Computed values

| Compound | Case | Theory | Remark | Standard Gibbs energy difference (products − reactants) at 25 °C [kJ/mol] |
|---|---|---|---|---|
| aqueous conversion of [FeF2(H2O)4] (octahedral, quintet) to [FeF2(H2O)3] (square pyramidal, quintet) | equation balanced using liquid H2O | LC-ωPBE-D3(BJ)/SMD//B3LYP-D4 with no outer waters | not checked against measurements | -3.6 |
| aqueous conversion of [Ce(C6H4O2)(H2O)7]⁺ (tricapped trigonal prismatic, doublet, ligand bound by 2 phenolic O) to [Ce(C6H4O2)(H2O)7]⁺ (dodecahedral, doublet, ligand bound by 1 phenolic O) | ligand, in any protonation state: catecholate | LC-ωPBE-D3(BJ)/SMD//B3LYP-D4 with no outer waters | not checked against measurements | 15.6 |